crystal & symmetry & system & functional & result \\
\hline
Ag4AuBi & Pmma & 197Au Mössbauer spectrum & r²SCAN & Mössbauer quadrupole splitting of gold 0.65 mm/s; electric field gradient V$_{zz}$ at Au 6.17 ×10²¹ V/m²; η$_{Q}$(Au) 0.01 \\
orthorhombic TlAuBr$_{3}$ & Cmc2$_{1}$ & 197Au Mössbauer spectroscopy & r²SCAN+rVV10 & Mössbauer quadrupole splitting of gold -2.27 mm/s; electric field gradient V$_{zz}$ at Au -21.4 ×10²¹ V/m²; η$_{Q}$(Au) 0.01 \\
triclinic C$_{14}$H$_{13}$AuCl$_{2}$N$_{4}$O$_{2}$ & P-1 & 197Au Mössbauer spectroscopy & r²SCAN+rVV10 & Mössbauer quadrupole splitting of gold -1.32 mm/s; electric field gradient V$_{zz}$ at Au -11.1 ×10²¹ V/m²; η$_{Q}$(Au) 0.89 \\
Zr2NiIr & P21/m & 193Ir Mössbauer spectrum & r²SCAN & Mössbauer quadrupole splitting of iridium 3.84 mm/s; electric field gradient V$_{zz}$ at Ir 24.6 ×10²¹ V/m²; η$_{Q}$(Ir) 0.27 \\